Computed values

Task: estimate the r2SCAN result for ThCrSe₃ (Pnma).
Answer: electron occupation of the 3d subshell per chromium atom 4.8, occupied Cr 3d band centre relative to the VBM -2.11 eV, electron occupation of the 6d subshell per thorium atom 2.3, electron occupation of the 5f subshell per thorium atom 0.6, occupied Th 5f band centre relative to the VBM -2.62 eV and electron occupation of the 4p subshell per selenium atom 4.6

Q: What does r2SCAN give for Ni₂ScSi₂ (I4/mmm)?
A: The electron occupation of the 3d subshell per scandium atom is 1.9, the occupied Sc 3d band centre relative to EF is -2.24 eV, the electron occupation of the 3d subshell per nickel atom is 8.9, the occupied Ni 3d band centre relative to EF is -2.50 eV, the electron occupation of the 3p subshell per silicon atom is 3.2 and the occupied Si 3p band centre relative to EF is -3.94 eV.

Task: estimate the r2SCAN+rVV10 result for C₁₅H₉Cl₂NO₃ (P1̄).
Answer: electron occupation of the 2p subshell per nitrogen atom 1.8, occupied N 2p band centre relative to the VBM -8.00 eV, electron occupation of the 3p subshell per chlorine atom 5.0 and occupied Cl 3p band centre relative to the VBM -3.18 eV

Q: What does r2SCAN give for Cu2AuAsS4 (I-42m)?
A: The electron occupation of the 4p subshell per arsenic atom is 2.7, the electron occupation of the 3p subshell per sulfur atom is 4.7 and the occupied S 3p band centre relative to EF is -4.55 eV.

Q: What does r2SCAN give for RuPt₃Ba₂O₁₂ (R3̄m)?
A: The electron occupation of the 5p subshell per barium atom is 5.9, the occupied Ba 5p band centre relative to EF is -12.16 eV, the electron occupation of the 5d subshell per platinum atom is 7.3, the occupied Pt 5d band centre relative to EF is -4.49 eV, the electron occupation of the 4d subshell per ruthenium atom is 5.4 and the occupied Ru 4d band centre relative to EF is -5.11 eV.

Task: estimate the r2SCAN result for InK₃F₆ (Pn3̄).
Answer: electron occupation of the 2p subshell per fluorine atom 5.7 and occupied F 2p band centre relative to the VBM -0.71 eV

Q: What does r2SCAN+rVV10 give for PbC₁₂N₄H₁₀Br₂ (P1̄)?
A: The electron occupation of the 2p subshell per nitrogen atom is 3.4, the occupied N 2p band centre relative to the VBM is -4.31 eV, the electron occupation of the 1s subshell per hydrogen atom is 0.7, the occupied H 1s band centre relative to the VBM is -6.40 eV, the electron occupation of the 4p subshell per bromine atom is 5.5 and the occupied Br 4p band centre relative to the VBM is -1.59 eV.

Task: estimate the r2SCAN result for Ni₃MnLa₂Sb₄ (P4̄m2).
Answer: electron occupation of the 5d subshell per lanthanum atom 2.3, occupied La 5d band centre relative to EF -2.94 eV, electron occupation of the 4f subshell per lanthanum atom 0.2, occupied La 4f band centre relative to EF -1.77 eV, electron occupation of the 3d subshell per manganese atom 5.6 and occupied Mn 3d band centre relative to EF -3.31 eV

Task: estimate the r2SCAN+U result for NiFr₆Si₂O₈ (P1̄).
Answer: electron occupation of the 3d subshell per nickel atom 8.5, occupied Ni 3d band centre relative to the VBM -1.26 eV, electron occupation of the 3p subshell per silicon atom 0.9, occupied Si 3p band centre relative to the VBM -3.83 eV, electron occupation of the 2p subshell per oxygen atom 5.2 and occupied O 2p band centre relative to the VBM -2.46 eV

Task: estimate the r2SCAN result for YScPdPt (F-43m).
Answer: electron occupation of the 5d subshell per platinum atom 9.0 and occupied Pt 5d band centre relative to EF -3.73 eV

Task: estimate the r2SCAN result for AlPdHf (P6̄2c).
Answer: electron occupation of the 5d subshell per hafnium atom 2.9, occupied Hf 5d band centre relative to EF -2.52 eV, electron occupation of the 4d subshell per palladium atom 9.2, occupied Pd 4d band centre relative to EF -4.25 eV, electron occupation of the 3p subshell per aluminum atom 2.4 and occupied Al 3p band centre relative to EF -2.99 eV

Task: estimate the r2SCAN+rVV10 result for Ag₂Te₃Se₄ (C2/c).
Answer: electron occupation of the 4d subshell per silver atom 9.8, occupied Ag 4d band centre relative to EF -4.05 eV, electron occupation of the 5s subshell per tellurium atom 1.9, occupied Te 5s band centre relative to EF -11.30 eV, electron occupation of the 5p subshell per tellurium atom 3.8 and occupied Te 5p band centre relative to EF -3.23 eV

Task: estimate the r2SCAN result for SrHfAs₂O₈ (P3̄).
Answer: electron occupation of the 5d subshell per hafnium atom 1.7, occupied Hf 5d band centre relative to the VBM -3.88 eV, electron occupation of the 4s subshell per arsenic atom 0.5, occupied As 4s band centre relative to the VBM -8.46 eV, electron occupation of the 4p subshell per arsenic atom 1.1 and occupied As 4p band centre relative to the VBM -4.69 eV

Task: estimate the r2SCAN result for Ga₂Ag₃La (Cmmm).
Answer: electron occupation of the 4s subshell per gallium atom 1.2, occupied Ga 4s band centre relative to EF -6.64 eV, electron occupation of the 4p subshell per gallium atom 2.5 and occupied Ga 4p band centre relative to EF -3.00 eV

Q: What does r2SCAN give for Y₅La₃O₁₂ (P1)?
A: The electron occupation of the 2p subshell per oxygen atom is 4.9 and the occupied O 2p band centre relative to the VBM is -1.34 eV.

Task: estimate the r2SCAN result for Ni₄TiZrHfAs₄ (Pm).
Answer: electron occupation of the 5d subshell per hafnium atom 3.2, occupied Hf 5d band centre relative to EF -3.40 eV, electron occupation of the 4d subshell per zirconium atom 3.2, occupied Zr 4d band centre relative to EF -3.12 eV, electron occupation of the 3d subshell per titanium atom 3.0 and occupied Ti 3d band centre relative to EF -2.29 eV